DFT results

| Compound | Space group | Case | Theory | Remark | Result |
|---|---|---|---|---|---|
| TiRu2NiSi2 | P4mm | - | PBEsol+DMFT | - | max. long-lived d moment (PM state) 0.147 Bohr magnetons; max. instantaneous d moment 1.581 Bohr magnetons; ratio of the quasiparticle effective mass to the band mass 1.187 |
| trigonal CoSe₂Ti₆ | P31m | neutral Co on the Se site (Co_Se), supercell size: 27 atoms | PBEsol+DMFT | - | max. long-lived d moment (PM state) 0.197 Bohr magnetons; max. instantaneous d moment 1.667 Bohr magnetons |
| monoclinic CoSiZr (010) | P2₁/m | 5.7 Å thick | PBEsol+DMFT | - | max. long-lived d moment (PM state) 0.433 Bohr magnetons; max. instantaneous d moment 1.472 Bohr magnetons; ratio of the quasiparticle effective mass to the band mass 1.294 |
| tetragonal CoCuIn₈Pd₂ | I4/mmm | - | PBEsol+DMFT | - | max. long-lived d moment (PM state) 0.319 Bohr magnetons; max. instantaneous d moment 1.405 Bohr magnetons; ratio of the quasiparticle effective mass to the band mass 1.222 |
| monoclinic NiO₄W | P2/c | Gd incorporated on the W sublattice (Gd_W), 1 out of 4 | PBEsol+DMFT | not the ground state | max. long-lived d moment (PM state) 1.770 Bohr magnetons; max. instantaneous d moment 1.841 Bohr magnetons |
| cubic Mn₂SbTi | Fm3̄m | neutral Mn vacancy (V_Mn), supercell size: 32 atoms | PBEsol+DMFT | - | max. long-lived d moment (PM state) 2.275 Bohr magnetons; max. instantaneous d moment 2.872 Bohr magnetons |
| YNi4In | F-43m | - | PBEsol+DMFT | - | max. long-lived d moment (PM state) 0.093 Bohr magnetons; max. instantaneous d moment 1.014 Bohr magnetons |
| Ag2MnCr2S6 | C2/m | (010) surface, 15.4 Å film | PBEsol+DMFT | - | max. long-lived d moment (PM state) 3.274 Bohr magnetons; max. instantaneous d moment 3.485 Bohr magnetons |
| rhombohedral Cs₃F₆Rh | R3̄ | - | PBEsol+DMFT | - | max. long-lived d moment (PM state) 0.028 Bohr magnetons; max. instantaneous d moment 0.794 Bohr magnetons |
| NiAu2 | I4/mmm | - | PBEsol+DMFT | - | max. long-lived d moment (PM state) 0.363 Bohr magnetons; max. instantaneous d moment 1.005 Bohr magnetons; ratio of the quasiparticle effective mass to the band mass 2.176 |
| hexagonal Cu₃Ni (112̄0) | P6̄m2 | 5.0 Å thick | PBEsol+DMFT | - | max. long-lived d moment (PM state) 0.575 Bohr magnetons; max. instantaneous d moment 1.012 Bohr magnetons; ratio of the quasiparticle effective mass to the band mass 2.263 |
| CrZrTaC3 | Imm2 | B substituting for C (site 1 of 3), 1 in 15 | PBEsol+DMFT | - | max. long-lived d moment (PM state) 1.827 Bohr magnetons; max. instantaneous d moment 2.507 Bohr magnetons |
| trigonal HfNbPtS₆ | P3m1 | - | PBEsol+DMFT | - | max. long-lived d moment (PM state) 0.224 Bohr magnetons; max. instantaneous d moment 1.684 Bohr magnetons |
| pyrochlore Mn₂O₇Sb₂ | - | - | PBEsol+DMFT | not the ground state | max. long-lived d moment (PM state) 4.897 Bohr magnetons; max. instantaneous d moment 4.907 Bohr magnetons |
| tetragonal Al₅Co₄Rh | P4/mmm | Ir incorporated on the Rh sublattice (Ir_Rh), 1 out of 4 | PBEsol+DMFT | - | max. long-lived d moment (PM state) 0.193 Bohr magnetons; max. instantaneous d moment 1.334 Bohr magnetons |
| epsilon-InSe | P-6m2 | Ru substituting for Se (site 1 of 2), 1 in 16 | PBEsol+DMFT | - | max. long-lived d moment (PM state) 1.977 Bohr magnetons; max. instantaneous d moment 2.242 Bohr magnetons |
| Na2MnGeO4 | Pc | Fe substituting for Mn, 1 in 4 | PBEsol+DMFT | - | max. long-lived d moment (PM state) 4.827 Bohr magnetons; max. instantaneous d moment 4.844 Bohr magnetons |
| cubic F₆K₂LiRh | Fm3̄m | - | PBEsol+DMFT | - | max. long-lived d moment (PM state) 0.000 Bohr magnetons; max. instantaneous d moment 0.792 Bohr magnetons |
| cubic Mn₃Pt | Pm3̄m | - | PBEsol+DMFT | - | max. long-lived d moment (PM state) 1.368 Bohr magnetons; max. instantaneous d moment 2.457 Bohr magnetons |
| orthorhombic AlNi₂Pt₃ (010) | Cmmm | 5.8 Å thick | PBEsol+DMFT | - | max. long-lived d moment (PM state) 0.724 Bohr magnetons; max. instantaneous d moment 1.068 Bohr magnetons; ratio of the quasiparticle effective mass to the band mass 2.268 |
| tetragonal FeGe₂RuSr | I4̄m2 | neutral Ru vacancy (V_Ru), supercell size: 25 atoms | PBEsol+DMFT | - | max. long-lived d moment (PM state) 1.633 Bohr magnetons; max. instantaneous d moment 2.226 Bohr magnetons |
| tetragonal LaP₂Rh₂ (100) | P4/nmm | 6.2 Å thick | PBEsol+DMFT | - | max. long-lived d moment (PM state) 0.059 Bohr magnetons; max. instantaneous d moment 1.214 Bohr magnetons; ratio of the quasiparticle effective mass to the band mass 1.060 |
| CoNi2Te2 | Ibam | - | PBEsol+DMFT | - | max. long-lived d moment (PM state) 0.148 Bohr magnetons; max. instantaneous d moment 1.396 Bohr magnetons; ratio of the quasiparticle effective mass to the band mass 1.497 |
| tetragonal BaCrS₂ | P4/nmm | Cu incorporated on the Cr sublattice (Cu_Cr), 1 out of 8 | PBEsol+DMFT | - | max. long-lived d moment (PM state) 3.772 Bohr magnetons; max. instantaneous d moment 3.900 Bohr magnetons |